Computed values

[r²SCAN+rVV10] La4Ir9B2 (P-3m1): magnetic moment per atom = 0.0 μ_B/atom
[DFT-r2SCAN] delafossite CuTaN2: magnetic moment per atom = 0.0 μ_B/atom
[DFT-r2SCAN] ScTiTaOs4Al (P4/mmm): magnetic moment per atom = 0.0 μ_B/atom
[HSE06+D3] InTe (C2/m, monoclinic): magnetic moment per atom = 0.0 μ_B/atom